Calculated properties

4H-SiC, B_Si–Vac_C pair, 4H polytype, charge 0, spin 1/2, on the hexagonal site of C and the quasi-cubic site of Si, about Cs symmetry, nucleus: Si with 4 C at 1.88 Å, 3.04 Å from the atom with the most spin / r2SCAN on HSE06 geometries / spin density integrated over the atom's Voronoi cell 0.018 electrons
Si, Au_Si–N_Si pair, charge 0, spin 1, about C3v symmetry, nucleus: Si with 4 Si at 2.34 to 2.36 Å, 3.84 Å from the atom with the most spin, mean of 6 alike / r2SCAN on HSE06 geometries (remark: the ground state is unsure) / spin density integrated over the atom's Voronoi cell 0.042 electrons
beta-Si3N4, C_i, charge +1, spin 1/2, about C1 symmetry, nucleus: Si with 4 N at 1.71 to 1.91 Å, 2.76 Å from the atom with the most spin / DFT-HSE06 / spin density integrated over the atom's Voronoi cell 0.022 electrons / s-orbital spin population in the atom's PAW sphere 0.006 electrons / p contribution to the site's PAW-sphere spin magnetisation 0.010 electrons / atomic d spin population ρd (PAW sphere) 0.002 electrons
HfO2 (Pca21), vacancy of Hf next to a vacancy of O, charge -3, spin 1/2, on the O site with 3 Hf at a mean 2.10 Å, about C1 symmetry, nucleus: Hf with 6 O at 2.02 to 2.24 Å, with the most spin / DFT-HSE06 (remark: the electron may be partly the host's own) / spin density integrated over the atom's Voronoi cell 0.328 electrons / s-orbital spin population in the atom's PAW sphere 0.007 electrons / p contribution to the site's PAW-sphere spin magnetisation 0.007 electrons / atomic d spin population ρd (PAW sphere) 0.161 electrons
quartz (SiO2) (P3221, no. 154), O_i, charge +1, spin 1/2, about C1 symmetry, nucleus: Si with 4 O at 1.57 to 1.78 Å, 1.78 Å from the atom with the most spin / r2SCAN on HSE06 geometries / spin density integrated over the atom's Voronoi cell -0.003 electrons